Simulation summary

FeSbO4 in P2_1/c, monoclinic; r2SCAN+rVV10; net magnetic moment: 0.00 μB/atom
indium chromium sulfide (InCrS2) in R3m, rhombohedral; r2SCAN+rVV10 (remark: the magnetic order is undecided); net magnetic moment: 0.75 μB/atom